Within transition-state theory on HSE06-D3(BJ)//r2SCAN+rVV10, MoO2Cl2 adsorbed on a full inhibitor layer of pinacolborane (bound by HBpin + H* → BC6H12O2* + H2; 2.8 per nm²), less one molecule per cell, on amorphous SiO2 with 4.1 OH per nm² (1.45 nm² cell, gas at 10 Pa) (remark: not checked against measurements; one patch of a glass that a learned potential made; the slab has a lower form; with estimated vibrations) is found to have a log10 θ<sub>mol</sub>,eq (fractional, non-reactive) at 400 °C of -7.6.